Simulation summary

formula & symmetry & lab value & functional & result \\
\hline
Ba₃SiS₅ & Pnma & - & r2SCAN+rVV10 & band gap pressure coefficient -1.8 meV/GPa; calculated band gap volume deformation potential 0.08 eV; calculated slope of the minimum direct gap vs. ln(V/V_0) 0.08 eV; hydrostatic bulk modulus 45.1 GPa \\
Sr₂Co(BO₃)₂ & C2/m & - & r2SCAN+U & band gap pressure coefficient -3.9 meV/GPa; calculated band gap volume deformation potential 0.42 eV; calculated slope of the minimum direct gap vs. ln(V/V_0) 0.45 eV; logarithmic derivative of the magnetic moment with respect to volume 0.00; hydrostatic bulk modulus 106 GPa \\
CsCu2Br3 & Cmcm & - & r2SCAN+rVV10 & band gap pressure coefficient 43.9 meV/GPa; calculated band gap volume deformation potential -0.87 eV; calculated slope of the minimum direct gap vs. ln(V/V_0) -0.87 eV; hydrostatic bulk modulus 19.8 GPa \\
La₃AuGeSe₇ & P6₃ & - & r2SCAN+rVV10 & band gap pressure coefficient -20.9 meV/GPa; calculated band gap volume deformation potential 1.24 eV; calculated slope of the minimum direct gap vs. ln(V/V_0) 1.30 eV; hydrostatic bulk modulus 59.5 GPa \\
C₁₃H₁₇BrO₃ & P2₁ & - & r2SCAN+rVV10 & band gap pressure coefficient 88.2 meV/GPa; calculated band gap volume deformation potential -0.77 eV; calculated slope of the minimum direct gap vs. ln(V/V_0) 0.80 eV; hydrostatic bulk modulus 8.8 GPa \\
TlGdSe2 & R-3m & - & r2SCAN+rVV10 & band gap pressure coefficient -71.8 meV/GPa; calculated band gap volume deformation potential 3.22 eV; calculated slope of the minimum direct gap vs. ln(V/V_0) 4.70 eV; logarithmic derivative of the magnetic moment with respect to volume 0.00; hydrostatic bulk modulus 44.8 GPa \\
C₁₂H₈N₄NiO₂ & P2₁/c & - & r2SCAN+rVV10 & band gap pressure coefficient -60.8 meV/GPa; calculated band gap volume deformation potential 1.00 eV; calculated slope of the minimum direct gap vs. ln(V/V_0) 1.00 eV; logarithmic derivative of the magnetic moment with respect to volume 0.10; hydrostatic bulk modulus 16.4 GPa \\
MnCr₂Se₂S₂ & F4̄3m & - & DFT-r2SCAN & band gap pressure coefficient 9.9 meV/GPa; calculated band gap volume deformation potential -0.79 eV; calculated slope of the minimum direct gap vs. ln(V/V_0) 0.34 eV; logarithmic derivative of the magnetic moment with respect to volume 0.36; hydrostatic bulk modulus 79.2 GPa \\
C₄H₄CuO₆ & P2₁2₁2 & - & r2SCAN+rVV10 & band gap pressure coefficient -31.3 meV/GPa; calculated band gap volume deformation potential 1.47 eV; calculated slope of the minimum direct gap vs. ln(V/V_0) 1.54 eV; logarithmic derivative of the magnetic moment with respect to volume 0.00; hydrostatic bulk modulus 47.0 GPa \\
CdI2-type hafnium(IV) sulfide & - & bulk modulus = 31.9 GPa & r2SCAN+rVV10 & band gap pressure coefficient -145 meV/GPa; calculated band gap volume deformation potential 4.27 eV; calculated slope of the minimum direct gap vs. ln(V/V_0) 2.00 eV; hydrostatic bulk modulus 29.6 GPa \\
KCr(PO₄)F & Pna2₁ & - & r2SCAN+U & band gap pressure coefficient 37.6 meV/GPa; calculated band gap volume deformation potential -3.27 eV; calculated slope of the minimum direct gap vs. ln(V/V_0) -3.45 eV; logarithmic derivative of the magnetic moment with respect to volume 0.06; hydrostatic bulk modulus 86.9 GPa \\
Cu₃VSeS₃ & R3m & - & DFT-r2SCAN & band gap pressure coefficient 9.8 meV/GPa; calculated band gap volume deformation potential -0.44 eV; calculated slope of the minimum direct gap vs. ln(V/V_0) -1.09 eV; hydrostatic bulk modulus 45.2 GPa \\
ScSeS & P1̄ & - & DFT-r2SCAN & band gap pressure coefficient -90.8 meV/GPa; calculated band gap volume deformation potential 5.05 eV; calculated slope of the minimum direct gap vs. ln(V/V_0) 4.48 eV; hydrostatic bulk modulus 55.6 GPa \\
LaInGeS₄ & P2₁ & - & r2SCAN+rVV10 & band gap pressure coefficient -193 meV/GPa; calculated band gap volume deformation potential 4.10 eV; calculated slope of the minimum direct gap vs. ln(V/V_0) 0.88 eV; hydrostatic bulk modulus 21.2 GPa \\
C₅H₄N₂O₅Sr & P2₁/c & - & r2SCAN+rVV10 & band gap pressure coefficient -55.6 meV/GPa; calculated band gap volume deformation potential 2.61 eV; calculated slope of the minimum direct gap vs. ln(V/V_0) 2.75 eV; hydrostatic bulk modulus 47.0 GPa \\
SrMg₂Al₂N₄ & Cm & - & DFT-r2SCAN & band gap pressure coefficient 45.6 meV/GPa; calculated band gap volume deformation potential -6.30 eV; calculated slope of the minimum direct gap vs. ln(V/V_0) -6.42 eV; hydrostatic bulk modulus 138 GPa \\
ZnInPS & R3m & - & DFT-r2SCAN & band gap pressure coefficient 31.2 meV/GPa; calculated band gap volume deformation potential -2.16 eV; calculated slope of the minimum direct gap vs. ln(V/V_0) -2.16 eV; hydrostatic bulk modulus 69.2 GPa \\
TlYIn2Br6 & R3 & - & r2SCAN+rVV10 & band gap pressure coefficient -486 meV/GPa; calculated band gap volume deformation potential 4.18 eV; calculated slope of the minimum direct gap vs. ln(V/V_0) 3.23 eV; hydrostatic bulk modulus 8.6 GPa \\
dinitrogen tetraoxide & P2₁/c & N2O4 (ionic nitrosonium nitrate): bulk modulus = 45 GPa (zero-pressure value from equation of state) & r2SCAN+rVV10 & band gap pressure coefficient -99.8 meV/GPa; calculated band gap volume deformation potential 1.30 eV; calculated slope of the minimum direct gap vs. ln(V/V_0) 1.29 eV; hydrostatic bulk modulus 13.0 GPa \\
In₂CrWO₈ & Cmmm & - & r2SCAN+U & band gap pressure coefficient 3.7 meV/GPa; calculated band gap volume deformation potential -0.71 eV; calculated slope of the minimum direct gap vs. ln(V/V_0) -0.74 eV; logarithmic derivative of the magnetic moment with respect to volume 0.79; hydrostatic bulk modulus 189 GPa \\
Eu2Hf2O7 & Fd-3m & - & DFT-r2SCAN & band gap pressure coefficient 10.5 meV/GPa; calculated band gap volume deformation potential -1.79 eV; calculated slope of the minimum direct gap vs. ln(V/V_0) -1.79 eV; logarithmic derivative of the magnetic moment with respect to volume 0.21; hydrostatic bulk modulus 170 GPa \\
SrSn₂O₃ & Pcca & - & r2SCAN+rVV10 & band gap pressure coefficient -282 meV/GPa; calculated band gap volume deformation potential 4.30 eV; calculated slope of the minimum direct gap vs. ln(V/V_0) 4.79 eV; hydrostatic bulk modulus 15.2 GPa \\
NiAsO₂ & P1 & - & r2SCAN+U & band gap pressure coefficient -23.7 meV/GPa; calculated band gap volume deformation potential 1.82 eV; calculated slope of the minimum direct gap vs. ln(V/V_0) 1.84 eV; logarithmic derivative of the magnetic moment with respect to volume 0.26; hydrostatic bulk modulus 77.0 GPa \\
C₅H₈LiNO₄ & P1 & - & r2SCAN+rVV10 & band gap pressure coefficient -15.6 meV/GPa; calculated band gap volume deformation potential 0.48 eV; calculated slope of the minimum direct gap vs. ln(V/V_0) 0.62 eV; hydrostatic bulk modulus 30.9 GPa \\